Calculated properties

[r2SCAN] Cl4 Cs1 Tl1 in No. 88: crystal density = 3.59 g/cm³, formation energy ΔE_cp relative to the most competing phases = 22 meV per atom, energy of cohesion = 2.72 eV per atom
[r2SCANh] Mo1 N2 Si1 in No. 122, spin-paired calculation: crystal density = 5.96 g/cm³
[r2SCAN] O4 Rh1 Sb1 in No. 13: V/N = 11.0 A^3/atom
[r2SCAN] Cu1 P1 Y1 in No. 194: crystal density = 5.81 g/cm³, energy of cohesion = 4.93 eV per atom, D(E_F) = 0.45 per eV per atom